1. HfVS4, sheet, +1.6% uniaxial strain in its plane, at right angles to a shortest lattice vector: GGA-PBE vacuum work function 5.93 eV
2. tantalum arsenide (TaAs) in I41md, -0.5% biaxial strain parallel to (001): MACE-MPA-0 (machine-learned potential) volume 17.4 Å^3/atom
3. yttrium scandium indium nitride (Y6ScInN8) in C2/m, +1.2% uniaxial strain parallel to [001]: DFT-LDA volume 13.5 Å^3/atom
4. SbBN2 in P-3m1, +4.5% uniaxial strain parallel to [0001]: rev-vdW-DF2 volume 14.7 Å^3/atom
5. tin carbide (SnC) in R3m, +0.75% biaxial strain parallel to (0001): GGA-PBE volume 16.6 Å^3/atom
6. barium calcium titanium oxide (BaCaTi2O6) in Pmm2: GGA-PBE lowest zone-center optical phonon frequency (negative if imaginary) 113.3 1/cm, mean high-frequency relative permittivity 5.363, long-wavelength index of refraction (isotropic average) 2.316
7. cesium bismuth molybdenum oxide (CsBiMo2O8) in P-3m1, with the lattice vectors of CsInMo2O8: r²SCAN mean NN distance 1.911 Å, average distance from the Bi site to its 6 nearest neighbors 2.295 Å
8. NbHfSrBaO6 in F-43m: SevenNet-l3i5 (machine-learned potential) heat of formation -3.03 eV per atom
9. rock-salt VC in Fm-3m, under 6 GPa pressure: DFT-LDA D(E) averaged from about 0.2 eV below to about 0.2 eV above E_F 0.527 states/eV per atom, Fermi-surface average of v_F 4.899 10⁵ m/s
10. MoSeTe in R3m, +4.5% shear, axes [1-100] and [0001]: r²SCAN+D3(BJ)-ATM static dielectric constant ε_0 15.3
11. GaInPSb in P3m1: GGA-PBEsol lattice parameter along the a axis 4.225 Å, c 6.959 Å, mass per unit volume 5.206 g/cm3, mean NN distance 2.482 Å, minimum first-shell distance around Ga 2.368 Å, maximum first-shell Ga–neighbour separation r_max 2.617 Å
12. PbCd2SSe2 in I-4m2: GGA-PBEsol m_e* 0.26 m0